Relaxed structures from a DFT study of a free-standing (100) film of 2 cation layers cut from antipolar orthorhombic (Pbca) Hf0.5Zr0.5O2; indexed on a 10.0 × 5.2 × 5.1 Å cell, Hf and Zr in alternate planes, bare

They can include metastable forms, forms that only their symmetry keeps from distorting, and reference structures, such as a clean host or a free molecule. Many lattices were held, and may come from another functional. Learned potentials proposed many of the starting structures, and made any amorphous part.

A film (2 Hf, 8 O and 2 Zr atoms), relaxed in r2SCAN+rVV10:
12
Lattice="5.0634 0 0 0 5.2385 0 0 0 18.5" pbc="T T F"
O 1.793 0.925 7.016
O 4.337 3.585 7.01
Zr 3.025 2.228 7.848
Hf 0.487 4.854 7.892
O 4.48 1.121 8.679
O 1.936 3.717 8.683
O 2.263 1.494 9.82
O 4.808 4.137 9.817
Hf 1.193 3 10.608
Zr 3.718 0.387 10.651
O 4.95 1.691 11.483
O 2.407 4.269 11.49
